First-principles data

Compound & Functional & Remark & ΔE$_{ads}$ from the free atom (negative = exothermic) [eV] \\
\hline
Ru monomer on Cu(100) with a quarter of the first-layer atoms replaced by Ge & r2SCAN+rVV10 & this method missed its lab check on metal adatoms; the adatom is metastable, as it's lower once it enters or rearranges the surface; functionals disagree on its spin; the added element's arrangement is assumed & -3.910 \\